Computed values

r²SCAN+rVV10 predicts that C9H6Br3N (P-1, triclinic) has a formation energy of 0.0 eV per atom. DFT (r2SCAN) predicts that Ba2PtIn6 (P-3m1) has an interband ε2 (0.5 eV) of 95, an interband ε2 (0.75 eV) of 56, an interband ε2 (1 eV) of 49, an interband ε2 (1.25 eV) of 29, an interband ε2 (1.5 eV) of 27 and an interband ε2 (2 eV) of 19. r²SCAN+U predicts that Ra2GdMoO6 (I4/mmm, tetragonal) has a formation energy of -3.0 eV per atom. r²SCAN+rVV10 gives CsTlZnI4 (P21/m, monoclinic) an energy above hull of 0.0 meV/atom, a cohesive energy of 2.56 eV/atom, a density of 5.23 g/cm³ and a formation energy with spin-orbit coupling of -1.001 eV/atom. DFT (r2SCAN) predicts that YSc4Ni5 (P4/mmm, tetragonal) has an absorption of a small sphere in water (400 to 700 nm) of 21 μm²/μm³ and an absorption of a small sphere in water (700 to 1350 nm) of 8.3 μm²/μm³. DFT (r2SCAN) predicts that Mg5CrS6 (C2/m, monoclinic) has an energy above hull of 34 meV/atom, a cohesive energy of 3.99 eV/atom and a density of 2.90 g/cm³. DFT (r2SCAN) predicts that La6Pt2In (C2/m, monoclinic) has an interband ε2 (3 eV) of 10 and an interband ε2 (5 eV) of 7.5. DFT (r2SCAN) gives Sr5Mg3 (P4/mmm, tetragonal) an absorption of a small sphere in water (400 to 700 nm) of 47 μm²/μm³ and an absorption of a small sphere in water (700 to 1350 nm) of 6.8 μm²/μm³. DFT (r2SCAN) predicts that antiperovskite Ce3AlN (Pm-3m) has a site moments (Ce) of 0.77 μB, a site moments (Al) of -0.11 μB and a site moments (N) of -0.08 μB. DFT (r2SCAN) gives ordered SrIn2.5Ga1.5 (P-4m2, tetragonal) a volume of 26 Å³ per atom. DFT (r2SCAN) gives LuCo6Ge6 (P6/mmm, hexagonal) an interband ε2 (0.5 eV) of 74, an interband ε2 (0.75 eV) of 51, an interband ε2 (1 eV) of 38, an interband ε2 (1.25 eV) of 28, an interband ε2 (1.5 eV) of 24 and an interband ε2 (2 eV) of 15. DFT (r2SCAN) gives La6PdAl2 (P-62m) an electrons per atom (filled shells, La 5d) of 2.3, a band centre from the Fermi level (filled shells, La 5d) of -1.22 eV, an electrons per atom (filled shells, La 4f) of 0.1, a band centre from the Fermi level (filled shells, La 4f) of -0.99 eV, an electrons per atom (filled shells, Pd 4d) of 9.1 and a band centre from the Fermi level (filled shells, Pd 4d) of -3.57 eV. DFT (r2SCAN) gives Cu2Au4Zn (I4/mmm, tetragonal) a states at Fermi level with spin-orbit coupling of 0.23 per eV per atom. DFT (r2SCAN) predicts that Tl2ScInF6 (R-3, rhombohedral) has an electrons per atom (filled shells, Tl 6s) of 1.8, a band centre from the valence band top (filled shells, Tl 6s) of -3.59 eV, an electrons per atom (filled shells, Tl 6p) of 0.5, a band centre from the valence band top (filled shells, Tl 6p) of -4.00 eV, an electrons per atom (filled shells, Sc 3d) of 1.0 and a band centre from the valence band top (filled shells, Sc 3d) of -4.87 eV. r²SCAN+rVV10 shifted to the HSE06 gap gives Rb2Mn2C12O12·2H2O (P21/c) a refractive index at long wavelengths of 1.75, an electronic permittivity of 3.08, a refractive index at 589 nm of 1.79, a birefringence at long wavelengths of 0.065, a birefringence at 589 nm of 0.073 and a Abbe number of 26. DFT (r2SCAN) gives Na3AsO3S (R3c) an electron mass (in the ab plane) of 0.48 m_e and an electron mass (along c) of 0.38 m_e.